When a (10-11)-oriented surface of Ni2Al3 (P-3m1) (outer planes as cut: Ni/Ni/Al/Al2 at depths of 0.0/0.1/1.4/1.5 Å, axes: 4.0 × 4.0 × 4.9 Å) is calculated with optB88-vdW//rev-vdW-DF2 (remark: not checked against measurements), the surface energy per unit area (at mid-range chemical potentials) is 2.8 J/m2.
We ran ωB97X-D3(BJ) on gaseous InH2(OiPr) (name: dihydrido(isopropoxo)indium) and found that its center–ligand internuclear distance R(In–H) is 1.713 angstrom, its r(In-O) is 1.982 angstrom, its θ(H–In–H) is 134 degrees and its bond angle ∠(H–In–O) is 113 degrees.
When intact adsorbed C2H4 on Ir(111), with a quarter layer of O in fcc hollows (2×2) (coverage 0.98 per nm²) is calculated with r²SCAN on r²SCAN+rVV10 geometries, the work function with the adsorbate present is 5.19 eV.
We ran ωB97M-V//ωB97X-D3(BJ) on the gas-phase dissociation MoCl2(NCMe)⁻ → MoCl(NCMe) + Cl⁻ (NCMe: acetonitrile) (remark: not checked against measurements; a ground state's spin is unsure) and found that its dissociation energy at 0 K is 2.41 eV.
When MeOH adsorbed on a free monolayer of h-BN (undissociated, 0.74 molecules/nm²) is calculated with r²SCAN+rVV10, the shortest O-H···N hydrogen bond length, from adsorbate H to acceptor N is 2.32 angstrom, the largest change in d(C–O) from the free to the adsorbed molecule is -0.002 angstrom, the largest change in d(C–H) from the free to the adsorbed molecule is 0.002 angstrom and the largest change in d(O–H) from the free to the adsorbed molecule is 0.002 angstrom.
We ran optB88-vdW//rev-vdW-DF2 on AlH(CH3)I* dissociation into AlHI* and CH3* on the Al/Sc-terminated Al3Sc(111) surface (remark: the same calculation in rev-vdW-DF2 missed its lab check) and found that its activation energy from the adsorbed reactant is 0.82 eV and its apparent activation barrier, referenced to the gas-phase reactant is -1.09 eV.
When a C atom (bonded to 3 H and N; one of 6 alike) of intact adsorbed Ta(NMe2)5 on bare, unpassivated (110) RuAl (surface coverage 1.00 nm⁻²) is calculated with RPBE ΔSCF on r²SCAN+rVV10 geometries (remark: not checked against measurements; at best metastable, as a reacted form is lower), the C 1s binding energy plus the adsorbate-free surface's work function, minus the 1s binding energy of C bonded to 3 H and N in gas-phase Ta(NMe2)5 is -0.50 eV.
When the reaction 1/2 S2(g) → S(surface) on S adsorbed on clean Mo(100), coverage 1.3 nm⁻² (in-plane supercell area: 0.79 nm2) is calculated with RPBE//r²SCAN+rVV10 (remark: r2SCAN+rVV10 missed its lab check; a rebuilt layer, which a real surface needn't reach; r2SCAN+rVV10's magnetism here may be an artefact), the integral reaction energy at this coverage, averaged from zero coverage is -3.67 eV.
We ran DFT (PBEsol) on the 8-formula-unit SrTiO3 perovskite supercell with 5 Ba substituted for Sr (a single stress-free quasirandom cell with Cm symmetry, pseudocubic lattice constants a ≤ b ≤ c) (remark: the same calculation in PBEsol on the r2SCAN+rVV10 structure missed its lab check) and found that its a-axis high-frequency permittivity ε_∞ is 6.10, its electronic dielectric constant ε_∞ along b is 6.09 and its ε_∞ (E ∥ c) is 6.09.
We ran DFT (r2SCAN) on a Zn atom (bonded to 3 O; 3.10 Å from the defect) at an O vacancy (charge 0; the missing O was bonded to 1 In and 2 Ga; nearest metals Ga at 1.5 Å, Ga at 1.6 Å, In at 2.3 Å, Zn at 3.1 Å and Ga at 3.4 Å) in amorphous indium gallium zinc oxide with an atomic ratio of In:Ga:Zn = 1:1:2 (remark: not checked against measurements; a learned potential made the glass; with the core hole its sign may differ) and found that its Zn 1s binding energy shift without final-state effects, relative to the Zn average in the defect-free film is 0.87 eV and its Zn 1s binding energy shift without final-state effects, relative to the same atom in the absence of the defect is 0.25 eV.
When layered hexagonal (held flat) GaN with Sc on 41.7% of the cation sites, with the dopants filling adjacent basal planes in turn (stress-free, Ga28Sc20N48 cell) is calculated with DFT (PBEsol), the lattice parameter a is 3.527 angstrom and the lattice constant c is 4.406 angstrom.
We ran DFT (LDA) on wurtzite AlN with B on 16.7% of the cation sites ((0001) film at +1% biaxial strain, one quasi-random Al40B8N48 cell) (remark: the same calculation in r2SCAN+rVV10 missed its lab check) and found that its thickness-extensional coupling factor squared, k_t² is 8.2 %.
We ran PBE0-D3(BJ)//ωB97X-D3(BJ) on the gas-phase reaction Hf(CH3)2Cp2 + C6H5OH → Hf(OC6H5)(CH3)2Cp + CpH (second reactant: a molecular model of a phenolic hydroxyl; surface modeled: an oxidised carbon mask, or a resist) (remark: not checked against measurements) and found that its reaction enthalpy ΔH_r (298 K) is 7.6 kJ/mol.
We ran ωB97M-V//ωB97X-D3(BJ) on the gas-phase dissociative ionization e⁻ + Hf(NH2)2(NMe2)2 → Hf(NH2)(NMe2)2 + NH2⁺ + 2 e⁻ (remark: not checked against measurements) and found that its 0 K thermochemical limit for the reaction is 15.75 eV.
We ran ωB97M-V//r²SCAN+rVV10 on SiHCl3 adsorbed on Si(100)-(2×1), with one H on each dimer atom (coverage 0.85 per nm², intact) (remark: not checked against measurements) and found that its electronic adsorption energy ΔE_ads, exothermic negative is -0.39 eV.
When interstitial Sc in a-SiCN:H with 39 at.% H (averaged over the lowest-energy site in each cell) is calculated with DFT (r2SCAN) (remark: not checked against measurements; the glass is a bond-switching model), the (+1/+3) transition level above the valence band is 0.06 eV and the (0/+1) donor level above the valence band is 2.65 eV.
We ran PBE0-D3(BJ) on r²SCAN+rVV10 geometries on the reaction Si-O + HF → Si-F + H-O of one molecule with one Si-O bond in amorphous porous organosilicate (SiCOH) with a 2:3 molar ratio of methyl groups to silicon (Si27C18O45H54 structural model) (at one Si–O–Si linkage of 128°, 1.64 Å breaking bond selected for a low-energy saddle point, target Si bonded to 3 O and 1 C, leaving O to 2 Si) (remark: barely checked against measurements; the glass is a bond-switching model; probably about 0.2 eV too low, to judge by coupled cluster on molecules) and found that its E(TS) − E(free molecule) − E(empty glass) is 0.80 eV and its E_TS − E(lowest state of the molecule beside the bond) is 1.06 eV.
When amorphous-phase Ru80C20 (structure obtained by quenching the liquid) is calculated with DFT (PBEsol) (remark: not fully relaxed; a learned potential made the glass), the electronic DOS N(ε_F) per atom is 0.88 states/(eV atom).
We ran hybrid DFT (HSE06) on an intact O2 molecule in the interstitial space of amorphous In–Ga–Zn oxide (In/Ga/Zn = 1/4/1) (cavity-adjacent position occupied in the 0 charge state by spin-triplet O2, with a 2.62 Å In–O bond and the second O uncoordinated by metal) (remark: a learned potential made the glass; not checked against measurements, and a related check on crystals missed; one site in one model; includes a lasting rearrangement of the glass) and found that its (-2/0) transition level below the conduction band is 1.06 eV and its (-1/0) acceptor level below the conduction band is 1.28 eV.
We ran DFT (PBEsol) on La3Pd5Si (Imma) (r2SCAN-optimized geometry with lattice parameters a < c < b) and found that its ⟨v_F⟩ is 3.02 ×10⁵ m/s.
We ran HSE06 on r²SCAN+rVV10 geometries on In-substituted Ga0.75Sc0.25N in the zinc blende structure, with an In cation site fraction of 2.08% (zero stress, one Ga35Sc12InN48 special quasirandom structure (SQS)) (remark: this method missed its lab check) and found that its calculated band gap (counting any defect levels) is 3.5 eV.
We ran optB88-vdW//r²SCAN+rVV10 on the reaction [C4H12NSi]* + Zr(NMe2)4 → NMe2* + [C4H12NSi]Zr(NMe2)3* (Zr(NMe2)4 = tetrakis(dimethylamido)zirconium) at a full inhibitor layer of bis(dimethylamino)dimethylsilane (bound by SiMe2(NMe2)2 → SiC4H12N* + C2H6N*; 1.3 per nm²) on clean (110) surface of tungsten (1.48 nm² periodic slab model) (remark: not checked against measurements; from a constrained structure, not a true saddle) and found that its E_TS relative to the separated reactants is 2.15 eV and its activation barrier relative to the adsorbed state is 3.12 eV.
We ran DD-RSH-CAM on the point defect Ti_La in A-type La2O3 (remark: a charge may not be stable; a further charge may be stable; this method missed its lab check) and found that its lowest stable charge state is -5 e.
We ran optB88-vdW on rev-vdW-DF2 geometries on an ordered monolayer of the silanetriol C12H25F3O3Si (O-H* + R-Si(OH)3 → O-Si(OH)2R* + H2O, R = 12,12,12-trifluorododecyl) on hydroxyl-terminated α-Al2O3(0001) (bridging OH, 15.3 nm⁻²) (grafting density 3.41 molecules/nm², 2 per simulation cell) (remark: not checked against measurements; the silanes aren't cross-linked) and found that its ΔE_rxn per molecule (vs uncoated surface + gas, negative if favourable) is -1.91 eV.
We ran PBEsol + Landauer transport on Si_Cu substitution at the (101)[010] STGB in θ-CuAl2 (boundary loaded with 4.34 solute atoms per nm²) (remark: the same calculation in r2SCAN missed its lab check on pure metals' clean boundaries; a lower structure of the clean boundary exists; the solute hardly binds there; the solute's site lies off the boundary plane; may not be converged) and found that its ΔRA relative to the clean boundary is 0.181 fΩ m², its specific resistance is 0.818 fΩ m², its electron reflection coefficient R (mean) is 45.3 % and its Landauer–Büttiker conductance per unit area is 0.5534 ×10¹⁵ S/m².
We ran rev-vdW-DF2 on CH3CHCH(ads) on CoSi2(110) with Co/Si termination and found that its d(C_ads–Si_surf), shortest is 1.87 angstrom, its d(C_ads–Co_surf), shortest is 2.08 angstrom, its length of the C–H bond in the adsorbed state is 1.10 angstrom and its maximum C-C bond length within the adsorbate is 1.50 angstrom.
We ran RPBE on N at the (11-23)[1-100] symmetric tilt grain boundary in hcp Ru (one solute atom per 0.83 nm²) (remark: the same calculation in r2SCAN missed its lab check) and found that its segregation energy at the most stable site, relative to an interstitial site in bulk Ru (negative = favorable segregation) is -1.42 eV.
When the gas-phase ligand-exchange reaction MoCl5 + Si2H6 → MoHCl4 + SiH3SiH2Cl is calculated with CCSD(T)//ωB97X-D3(BJ) (remark: not checked against measurements), the reaction enthalpy ΔH_r (298 K) is -27.8 kJ/mol.
We ran ωB97M-V/SMD//B3LYP-D4 with no outer waters on the reaction of [Zn(H2O)6]²⁺ with SO3²⁻ in water to give [Zn(SO3)(H2O)5] and H2O (ligand, in any protonation state: sulfite) (remark: this method missed its lab check; the method's mean absolute error on like measurements is 8.1 log units) and found that its lg K for complex formation at 25 °C is 15.1 and its ΔG°_rxn(25 °C) is -86.1 kJ/mol.
We ran LAK on r²SCAN geometries on an O atom (bonded to 2 In and 2 Zn; 2.94 Å from the defect) at interstitial H (charge -1; as a hydroxyl; nearest metals In at 2.4 Å, In at 2.5 Å, Ga at 2.9 Å, Ga at 2.9 Å and In at 3.1 Å) in amorphous indium gallium zinc oxide with an atomic ratio of In:Ga:Zn = 4:2:3 (remark: such values missed their lab check; a learned potential made the glass; it may ionize in a larger cell; metals trap two of the electrons, and in HSE06 such forms are almost never as stable as charge +1; includes a lasting rearrangement of the glass; the sign means little, as η is near 1) and found that its ¹⁷O QCC (C_Q) is 1.61 MHz.
We ran RPBE//rev-vdW-DF2 on CH2CO on Ni(111) (remark: the same calculation in rev-vdW-DF2 missed its lab check) and found that its adsorbate binding energy (negative = attractive) is -0.40 eV and its formation energy (gas-phase references: CH4, H2O, H2) is 3.55 eV.
We ran r²SCAN+rVV10 on RuCp2 adsorbed on GaN(0001), with OH on three in four of the top Ga atoms and H2O on the rest (undissociated, 0.95 molecules/nm²) (remark: the slab has an unscreened polarization field; the surface is metastable, as it has a lower form) and found that its d_min(Ru_ads···H_surf), nonbonded is 3.04 angstrom.